[harmonic transition-state theory on RPBE//rev-vdW-DF2] the reaction MoO2I* → MoOI* + O* on Mo(110) precovered with 6.2 O per nm², 1.12 nm² cell (remark: the layer rearranges into a higher form than its reference, and a lower one may exist): log10 of the forward rate constant in s⁻¹ at 200 °C = 9.1, log10 of the forward rate constant in s⁻¹ at 300 °C = 9.7, log10 of the forward rate constant in s⁻¹ at 400 °C = 10.2, log10 of the backward rate constant in site⁻¹ s⁻¹ at 300 °C and unit coverages = 5.7
[harmonic transition-state theory on optB88-vdW//rev-vdW-DF2] the reaction Ru(PhEt)(chd)* → Ru(PhEt)* + chd* on Ru(0001) precovered with 10.1 H per nm², 1.59 nm² cell, PhEt: ethylbenzene, chd: 1,3-cyclohexadiene (remark: the same calculation in rev-vdW-DF2 missed its lab check on clean surfaces' barriers; the search may have missed a lower arrangement of the layer; only an estimate, as no saddle converged; may be too fast, as any rise to the separated fragments isn't counted): log10 of the forward rate constant in s⁻¹ at 200 °C = -22.2, log10 of the forward rate constant in s⁻¹ at 300 °C = -15.6, log10 of the forward rate constant in s⁻¹ at 400 °C = -11.0, log10 of the probability of reaction per impinging gas molecule at 300 °C, provided the layer does not block it = -20.3